LAK on r2SCAN geometries gives 1.3×10²¹ cm⁻³ Ti-doped SiC (polytype 4H, P63mc, Si-site dopant fraction 2.78%) (periodic array of neutral dopants, site beside 4 C (quasi-cubic), at the undoped r2SCAN lattice, site symmetry 3m, no spin-orbit coupling) (remark: not checked against measurements; another form is close in energy, and other methods may prefer it) a shift on doping of the lowest level into which the conduction band edge splits of -0.252 eV, a spectral weight of the lowest level into which the conduction band edge splits of 45 %, a shift on doping of the second-lowest level into which the conduction band edge splits of -0.010 eV, a spectral weight of the second-lowest level into which the conduction band edge splits of 10 %, a shift on doping of the third-lowest level into which the conduction band edge splits of 0.161 eV and a spectral weight of the third-lowest level into which the conduction band edge splits of 36 %.
TASK on r2SCAN geometries predicts that cubic SrTiO3 (Pm-3m) doped with Sb on 12.5% of the Ti sites (2.1×10²¹ cm⁻³) (periodic array of neutral dopants, at the undoped r2SCAN lattice, no spin-orbit coupling) (remark: not checked against measurements; forms that distort the whole host were lower) has a shift on doping of the lowest level into which the conduction band edge splits of 0.205 eV, a spectral weight of the lowest level into which the conduction band edge splits of 70 %, a shift on doping of the second-lowest level into which the conduction band edge splits of 0.535 eV and a spectral weight of the second-lowest level into which the conduction band edge splits of 22 %.